{"compound": "diamond-cubic Ge", "space_group": "Fd-3m", "system": "Sn on Ge's site next to interstitial F, at the measured lattice, charge +1, C1 but nearly Cs symmetry, local vibrational mode: the 2nd highest of 2", "method": "RPBE", "harmonic mode frequency ω (64-site supercell, Brillouin zone sampled at one point) [cm^-1]": 307}
{"compound": "sapphire (Al2O3)", "system": "F–vacancy defect pair (F_O–V_O), net spin 1 μB at charge 0 and 0 μB at charge -1", "method": "DFT-HSE06", "remark": "such energies were too low in their lab check", "vertical optical ionization energy, electron to the conduction band, initial charge state -1 [eV]": 2.40, "vertical emission energy for radiative hole capture at charge state -1 [eV]": 5.71}
{"compound": "the gas-phase reaction Hf(N(CH3)2)3Cp + Si(NH2)4 → Hf(N(CH3)2)3(NH2) + Si(NH2)3(cyclo[CHCHCHCHCH])", "system": "second reactant: a molecular model of an amino group; surface modeled: silicon nitride", "method": "ωB97X-D3(BJ)", "ΔSr(T = 298 K, P = 1 bar) [J/(mol K)]": 67.4, "ΔZPE of reaction [kJ/mol]": -11.9}
{"compound": "protonolysis reaction Ti(NH2)I3(g) + NH3(g) → Ti(NH2)2I2(g) + HI(g)", "method": "transition-state theory with Eckart tunneling on ωB97M-V//ωB97X-D3(BJ)", "remark": "this method missed its lab check on rates", "log10(k∞/k_coll) at 100 °C": -11.6, "log10(k∞/k_coll) at 200 °C": -10.1, "log10(k∞/k_coll) at 300 °C": -9.1, "log10(k∞/k_coll) at 400 °C": -8.4}
{"compound": "gaseous BFCl", "system": "name: chlorofluoroboron", "method": "binary-encounter-Bethe (BEB) theory on Hartree-Fock orbitals with an ωB97M-V threshold", "remark": "this method missed its lab check", "maximum total electron ionization cross section σ_max [Å²]": 5.54}
{"compound": "WC", "space_group": "P-6m2", "system": "Os dopant on a W site (Os_W), rich limits set by the pure elements or spontaneous vacancies, ignoring other compounds", "method": "PBEsol on r2SCAN geometries", "remark": "not checked against measurements", "heat of solution of bulk osmium at the W-rich limit [eV]": 1.05, "heat of solution of bulk osmium at the C-rich limit [eV]": 0.56}
{"compound": "monoclinic HfO2", "space_group": "P21/c", "system": "Sc on Hf's site next to interstitial H, charge -1, spin 1/2, about C1 symmetry, nucleus: O with 4 Hf at 2.11 to 2.28 Å, 2.19 Å from the atom with the most spin", "method": "DFT-HSE06", "remark": "this charge is never the stable one", "p-projected spin magnetization within the atom's PAW sphere [electrons]": 0.027}
{"compound": "AlSc", "space_group": "Pm-3m", "system": "W diffusing by the vacancy mechanism, starting from W on Sc's site and a vacancy of Sc, whose lowest pair has W moved to Al's site", "method": "PBEsol on r2SCAN geometries", "remark": "the same calculation in r2SCAN missed its lab check", "activation energy of diffusion at a fixed vacancy concentration [eV]": 1.28}
{"compound": "amorphous In-Ga mixed oxide with a molar In-to-Ga ratio of 1:1", "system": "O atom (bonded to 1 In and 3 Ga; to 1 In and 2 Ga without the defect; 3.71 Å from the defect) at an O vacancy holding one H (charge -1; as H on metal; the missing O was bonded to 3 In and 1 Ga; nearest metals Ga at 1.9 Å, In at 2.4 Å, In at 2.6 Å, In at 2.7 Å and In at 3.1 Å)", "method": "DFT-r2SCAN", "remark": "such values missed their lab check; a learned potential made the glass; it may ionize in a larger cell; metals trap two of the electrons, and in HSE06 such forms are almost never as stable as charge +1; includes a lasting rearrangement of the glass", "¹⁷O NMR quadrupolar coupling parameter C_Q [MHz]": 5.18, "EFG asymmetry parameter η": 0.14}
{"compound": "P42/nmc-phase Hf0.5Zr0.5O2 whose cation sites are 3.12% Sc and whose anion sites are 1.56% H", "system": "stress-free, one quasi-random Zr16Hf15ScO63H cell", "method": "r2SCAN+rVV10", "mean Z* of Sc [e]": 3.94, "mean Z* of Hf [e]": 5.31, "mean Z* of Zr [e]": 5.40, "mean Z* of O [e]": -2.68, "mean Z* of H [e]": -0.98}
{"compound": "cubic Y2O3", "space_group": "Ia-3", "system": "Al on Y's site, charge -1, spin 1/2, on the Y site with 6 O at a mean 2.28 Å, about C1 symmetry", "method": "DD-PBE0 on HSE06 geometries", "total net spin on aluminum atoms [electrons]": 0.00, "total net spin on oxygen atoms [electrons]": 0.38, "total net spin on yttrium atoms [electrons]": 0.61}
{"compound": "third transition state (TS3) in the mechanism by which H3PO4 breaks the Si–N bond of SiF3-NHBH2 (a cluster representing SiBN) in water", "system": "3 further explicit waters, etchant at 1 mol/L, associative path; at this point: Si-N breaks", "method": "ωB97M-V/SMD//B3LYP-D4", "Si–N(leaving group) Wiberg bond index": 0.21, "intrinsic atomic orbital (IAO) charge on the Si center [e]": 2.08, "q_IAO(leaving N) [e]": -0.81}
{"compound": "a-InGaZnO (In:Ga:Zn = 2:3:1)", "system": "Ga atom (bonded to 4 O; 3.49 Å from the defect) at an O vacancy holding one H (charge -1; as H on metal; the missing O was bonded to 2 In and 2 Ga; nearest metals Ga at 1.8 Å, In at 2.4 Å, Ga at 2.5 Å, In at 3.1 Å and In at 3.3 Å)", "method": "LAK on r2SCAN geometries", "remark": "such values missed their lab check; a learned potential made the glass; it may ionize in a larger cell; metals trap two of the electrons, and in HSE06 such forms are almost never as stable as charge +1", "⁷¹Ga quadrupolar coupling constant C_Q [MHz]": 13.1}
{"compound": "wurtzite ZnO", "space_group": "P63mc", "system": "Cu on Zn's site next to Ga on Zn's site, in its lowest form at each charge", "method": "DFT-r2SCAN", "remark": "not checked against measurements", "relaxation volume ΔV_rel of the +1 charge state, Fermi energy at the valence band edge [Å³]": 1.2, "relaxation volume in charge state +1 with the Fermi level at the conduction band minimum [Å³]": 2.9, "gradient of formation energy against tensile biaxial strain, (001) plane, charge +1, p-type limit (EF at VBM) [meV/%]": -52, "strain derivative of the defect formation energy for uniaxial stress along [100] (tensile strain positive), charge state +1, EF at the VBM, minimum over defect orientations [meV/%]": -30, "formation energy change per unit tensile strain under [100] uniaxial stress, highest value over orientations, q = +1, EF at the valence band maximum [meV/%]": -5}
{"compound": "gas-phase reaction InMe2(CF3) → InMe(CF3) + Me", "method": "a collision-limit estimate on PBE0-D3(BJ)", "remark": "not checked against measurements", "log10 of an upper bound on the high-pressure rate constant in s⁻¹ at 200 °C": -10.4, "log10 of an upper bound on the high-pressure rate constant in s⁻¹ at 300 °C": -5.4, "log10 of an upper bound on the high-pressure rate constant in s⁻¹ at 400 °C": -1.9}
{"compound": "MoP", "space_group": "P-6m2", "system": "W migration by the interstitial mechanism", "method": "DFT-r2SCAN", "QTAIM (Bader) net atomic charge of W at the saddle point [e]": 0.53, "W magnetic moment at the saddle point [μB]": 0, "relaxation volume at the saddle point [Å³]": 21.1, "minimum W-P distance at the transition state [Å]": 2.26, "minimum W-Mo distance at the transition state [Å]": 2.38}